First-principles data

Hf2AlGe3 (Amm2) by r2SCAN → elastic constant (C11) 237 GPa, elastic constant (C12) 107 GPa, elastic constant (C13) 65.8 GPa, elastic constant (C22) 231 GPa, elastic constant (C23) 60.9 GPa, elastic constant (C33) 179 GPa
EuY2Se4 (Pnma) by r2SCAN+rVV10 → elastic constant (C11) 72.9 GPa, elastic constant (C12) 32.3 GPa, elastic constant (C13) 34.5 GPa, elastic constant (C22) 112 GPa, elastic constant (C23) 40.3 GPa, elastic constant (C33) 107 GPa
BaCa2Ga2 (C2/m) by r2SCAN → elastic constant (C11) 47.2 GPa, elastic constant (C12) 14.4 GPa, elastic constant (C13) 15.5 GPa, elastic constant (C22) 49.6 GPa, elastic constant (C23) 18.2 GPa, elastic constant (C33) 47.8 GPa
Zr3TiSi4 (Pm) by r2SCAN → elastic constant (C44) 145 GPa, elastic constant (C55) 97.1 GPa, elastic constant (C66) 85.9 GPa, elastic constant (C15) -4.9 GPa, elastic constant (C25) 2.3 GPa, elastic constant (C35) -5.1 GPa
TiIrSe4 (C2/m) by r2SCAN+rVV10 → elastic constant (C44) 12.8 GPa, elastic constant (C55) 16.3 GPa, elastic constant (C66) 19.4 GPa, elastic constant (C15) -5.0 GPa, elastic constant (C25) -2.0 GPa, elastic constant (C35) -21.2 GPa
BaLa2WO7 (P21/c) by r2SCAN → elastic constant (C44) 48.6 GPa, elastic constant (C55) 61.7 GPa, elastic constant (C66) 66.2 GPa, elastic constant (C15) -12.8 GPa, elastic constant (C25) -4.2 GPa, elastic constant (C35) -13.5 GPa
Th3SnN3 (C2/m) by r2SCAN → elastic constant (C11) 158 GPa, elastic constant (C12) 87.8 GPa, elastic constant (C13) 72.7 GPa, elastic constant (C22) 174 GPa, elastic constant (C23) 85.6 GPa, elastic constant (C33) 144 GPa
Sr5O4 (I4/m) by r2SCAN → elastic constant (C11) 120 GPa, elastic constant (C12) 36.6 GPa, elastic constant (C13) 42.9 GPa, elastic constant (C33) 125 GPa, elastic constant (C44) 48.9 GPa, elastic constant (C66) 44.7 GPa
Y2Co2SnGeC (Cm) by r2SCAN → elastic constant (C11) 192 GPa, elastic constant (C12) 52.2 GPa, elastic constant (C13) 57.3 GPa, elastic constant (C22) 189 GPa, elastic constant (C23) 96.9 GPa, elastic constant (C33) 160 GPa
Ba5Zn2(BO3)4F2 (C2/c) by r2SCAN → elastic constant (C11) 146 GPa, elastic constant (C12) 63.4 GPa, elastic constant (C13) 43.1 GPa, elastic constant (C22) 90.4 GPa, elastic constant (C23) 53.1 GPa, elastic constant (C33) 88.9 GPa
La2Cu2O5 (Pbam) by r2SCAN → elastic constant (C44) 46.3 GPa, elastic constant (C55) 76.8 GPa, elastic constant (C66) 82.0 GPa
YPSe3S (P-1) by r2SCAN+rVV10 → elastic constant (C24) -1.4 GPa, elastic constant (C25) 0.9 GPa, elastic constant (C26) -2.6 GPa, elastic constant (C34) 3.6 GPa, elastic constant (C35) 0.1 GPa, elastic constant (C36) 0.3 GPa
Ba2Mg7 (R-3m) by r2SCAN → elastic constant (C11) 42.2 GPa, elastic constant (C12) 17.1 GPa, elastic constant (C13) 16.4 GPa, elastic constant (C33) 53.6 GPa, elastic constant (C44) 17.2 GPa, elastic constant (C14) -0.3 GPa
Y4SeS2 (R-3m) by r2SCAN → elastic constant (C11) 139 GPa, elastic constant (C12) 30.3 GPa, elastic constant (C13) 57.0 GPa, elastic constant (C33) 127 GPa, elastic constant (C44) 44.8 GPa, elastic constant (C14) 22.1 GPa
Ba2Pd6SbAs (R-3m) by r2SCAN → elastic constant (C11) 127 GPa, elastic constant (C12) 64.3 GPa, elastic constant (C13) 70.5 GPa, elastic constant (C33) 105 GPa, elastic constant (C44) 20.6 GPa, elastic constant (C14) -11.3 GPa
Zr4CoRh3 (Pm) by r2SCAN → elastic constant (C11) 221 GPa, elastic constant (C12) 145 GPa, elastic constant (C13) 135 GPa, elastic constant (C22) 232 GPa, elastic constant (C23) 116 GPa, elastic constant (C33) 174 GPa
MnPd5Sb (P4/mmm) by r2SCAN → elastic constant (C11) 197 GPa, elastic constant (C12) 113 GPa, elastic constant (C13) 130 GPa, elastic constant (C33) 195 GPa, elastic constant (C44) 77.1 GPa, elastic constant (C66) 65.7 GPa
BaRh2Ga5 (Immm) by r2SCAN → elastic constant (C44) 31.7 GPa, elastic constant (C55) 28.1 GPa, elastic constant (C66) 44.4 GPa
LaY2Mg3Ir3 (Amm2) by r2SCAN → elastic constant (C11) 136 GPa, elastic constant (C12) 74.8 GPa, elastic constant (C13) 80.1 GPa, elastic constant (C22) 142 GPa, elastic constant (C23) 62.5 GPa, elastic constant (C33) 128 GPa
Y3Zn2Ge4 (C2/m) by r2SCAN → elastic constant (C46) 10.7 GPa
PdSi3As2 (P1) by r2SCAN → elastic constant (C11) 148 GPa, elastic constant (C12) 63.6 GPa, elastic constant (C13) 83.1 GPa, elastic constant (C22) 204 GPa, elastic constant (C23) 51.4 GPa, elastic constant (C33) 173 GPa
Sc4SiTe2Se (P2/m) by r2SCAN → elastic constant (C11) 133 GPa, elastic constant (C12) 37.7 GPa, elastic constant (C13) 47.7 GPa, elastic constant (C22) 135 GPa, elastic constant (C23) 50.0 GPa, elastic constant (C33) 127 GPa
Sc2V2O7 (P-1) by r2SCAN+U → elastic constant (C44) 61.2 GPa, elastic constant (C55) 62.4 GPa, elastic constant (C66) 50.3 GPa, elastic constant (C14) 4.8 GPa, elastic constant (C15) -2.0 GPa, elastic constant (C16) -23.5 GPa
KNF5 (C2/m) by r2SCAN+rVV10 → elastic constant (C46) -1.0 GPa
TaNbB3 (Cmcm) by r2SCAN → elastic constant (C44) 230 GPa, elastic constant (C55) 262 GPa, elastic constant (C66) 255 GPa
MgGaAlTe2Se2 (C2) by r2SCAN+rVV10 → elastic constant (C11) 74.2 GPa, elastic constant (C12) 31.1 GPa, elastic constant (C13) 14.7 GPa, elastic constant (C22) 47.5 GPa, elastic constant (C23) 30.0 GPa, elastic constant (C33) 56.8 GPa
CsMgH3 (R-3m) by r2SCAN → elastic constant (C11) 51.9 GPa, elastic constant (C12) 14.9 GPa, elastic constant (C13) 4.9 GPa, elastic constant (C33) 72.2 GPa, elastic constant (C44) 17.5 GPa, elastic constant (C14) -1.8 GPa
Fe2Te3S (Pm) by r2SCAN → elastic constant (C44) 30.2 GPa, elastic constant (C55) 30.4 GPa, elastic constant (C66) 24.6 GPa, elastic constant (C15) 15.8 GPa, elastic constant (C25) 5.6 GPa, elastic constant (C35) 21.8 GPa
monoclinic As2Se3 by r2SCAN+rVV10 → elastic constant (C11) 26.8 GPa, elastic constant (C12) 4.0 GPa, elastic constant (C13) 21.8 GPa, elastic constant (C22) 31.0 GPa, elastic constant (C23) 11.1 GPa, elastic constant (C33) 90.8 GPa
SrTiO3 (P21/m) by r2SCAN → elastic constant (C44) 44.7 GPa, elastic constant (C55) 26.3 GPa, elastic constant (C66) 65.3 GPa, elastic constant (C15) -7.4 GPa, elastic constant (C25) -3.4 GPa, elastic constant (C35) 8.2 GPa
Sc5Al2Bi (I4/mcm) by r2SCAN → elastic constant (C11) 143 GPa, elastic constant (C12) 18.4 GPa, elastic constant (C13) 54.8 GPa, elastic constant (C33) 85.5 GPa, elastic constant (C44) 59.3 GPa, elastic constant (C66) 44.1 GPa
CsNa2Be6(BO3)5 (C2) by r2SCAN → elastic constant (C11) 196 GPa, elastic constant (C12) 44.0 GPa, elastic constant (C13) 73.3 GPa, elastic constant (C22) 214 GPa, elastic constant (C23) 62.5 GPa, elastic constant (C33) 219 GPa